Formula & Space group & Case & Method & E$_{vac}$ − E$_F$ [eV] \\
\hline
Sr5Si3 & I4/mcm & (001) surface, ending in half a plane of Si over 2 Sr & DFT (r2SCAN) & 3.55 \\
orthorhombic Sr$_3$In$_2$Ge (0 1 0) surface & Cmcm & top layer Sr, then 2 Sr & DFT (r2SCAN) & 2.53 \\
tetragonal Ca$_5$Pd$_2$In (1 0 1) surface & I4/mcm & top layer Ca, then Ca and Pd & DFT (r2SCAN) & 2.62 \\
monoclinic In$_5$Bi$_2$Te (0 0 1) surface & Cm & top layer a half layer of In, then Te & r2SCAN+rVV10 & 4.15 \\
hexagonal Sc$_3$Ni$_2$Zn$_3$ (11$\bar{2}$1) surface & P$\bar{6}$2m & top layer 2 Ni, then 2 Sc & DFT (r2SCAN) & 3.71 \\
Ca2Pd6Ge & C2/m & (001) surface, ending in 3 Pd over Ca & DFT (r2SCAN) & 4.51 \\
Co5Si & Pmmn & (010) surface, ending in CoSi over 2 Co & DFT (r2SCAN) & 4.48 \\
tetragonal Sr$_4$YIn$_5$ (1 1 0) surface & P4/mmm & top layer Sr$_4$YIn$_5$, then Sr$_4$YIn$_5$ & DFT (r2SCAN) & 3.24 \\
cubic Ni$_2$GaO$_4$ (1 1 1) surface & Fd$\bar{3}$m & top layer Ga, then 4 O & DFT (r2SCAN) & 5.93 \\
monoclinic LaMg$_3$Rh (0 1 0) surface & P2$_1$/m & top layer a half layer of Mg, then LaMgRh & DFT (r2SCAN) & 3.31 \\
Sc3SiSe2 & C2/c & (110) surface, ending in half a plane of Sc over Se & DFT (r2SCAN) & 3.15 \\
tetragonal Zr$_3$Si (0 0 1) surface & P4$_2$/n & top layer Zr (out of ZrSi), then Si (out of ZrSi), Zr, Zr, Zr, Zr, ZrSi, ZrSi and Zr & DFT (r2SCAN) & 3.78 \\
hexagonal ZrRuSi (10$\bar{1}$0) surface & P$\bar{6}$2m & top layer Zr, then Si & DFT (r2SCAN) & 3.79 \\
A-site-ordered perovskite SrCu$_3$Fe$_4$O$_{12}$ (1 1 0) surface & - & top layer 2 O, then O & DFT (r2SCAN) & 5.53 \\
orthorhombic CaMgPb (0 0 1) surface & Pnma & top layer Ca, then Pb & DFT (r2SCAN) & 2.69 \\
telluropalladinite (Pd$_9$Te$_4$) & - & (0 1 0)-oriented surface, top layer 2 Pd, then Pd & DFT (r2SCAN) & 4.72 \\
orthorhombic ScPdZn (0 0 1) surface & Cmcm & top layer ScPd, then Zn & DFT (r2SCAN) & 3.50 \\
triclinic Bi$_6$Ti$_3$RuO$_{18}$ (1 0 $\bar{1}$) surface & P1 & top layer O, then Bi & DFT (r2SCAN) & 5.61 \\
hexagonal Mn$_2$Ge (11$\bar{2}$1) surface & P$\bar{6}$2m & top layer 2 Ge, then 2 Mn & DFT (r2SCAN) & 4.44 \\
Ni3PtSi2 & P4mm & (001) surface, ending in Ni over Si & DFT (r2SCAN) & 4.54 \\
hexagonal TiRuP (11$\bar{2}$1) surface & P$\bar{6}$2m & top layer RuP, then Ti & DFT (r2SCAN) & 4.35 \\
orthorhombic Ba$_2$SnTe$_5$ (0 1 1) surface & Pnma & top layer Ba, then 2 Te & r2SCAN+rVV10 & 4.46 \\
Cu2CdSnTe4 & I-42m & (110) surface, ending in CdSnTe2 over Cu2Te2 & r2SCAN+rVV10 & 5.13 \\
hexagonal Ba$_5$Ga$_2$Al$_3$Sn (0001) surface & P$\bar{6}$m2 & top layer Ba, then BaGa & DFT (r2SCAN) & 2.20 \\
cubic LaTi$_2$Al$_{20}$ (1 0 0) surface & Fd$\bar{3}$m & top layer La (out of LaAl$_4$), then 4 Al & DFT (r2SCAN) & 3.51 \\
monoclinic Ca$_2$Ag$_3$Au (0 0 1) surface & Cm & top layer Ag, then CaAg & DFT (r2SCAN) & 3.60 \\
Sc5Sn3Si & P63/mcm & (0001) surface, ending in Sc3Sn3 over Sc2Si & DFT (r2SCAN) & 4.16 \\
C14 SrMg$_2$ (0001) surface & - & top layer 3 Mg, then Sr & DFT (r2SCAN) & 3.63 \\
tetragonal LaPdSb$_2$ (0 0 1) surface & P4/nmm & top layer a half layer of Sb, then La & r2SCAN+rVV10 & 4.77 \\
Hf6C5 & C2/m & (10-1) surface, ending in Hf6C5 over Hf6C5 & DFT (r2SCAN) & 3.48 \\
monoclinic HfZrO (1 3 1) surface & P2$_1$/c & top layer HfZrO, then HfZrO & DFT (r2SCAN) & 3.12 \\
tetragonal CaSnP (0 0 1) surface & P4/nmm & top layer Ca, then P & r2SCAN+rVV10 & 3.33 \\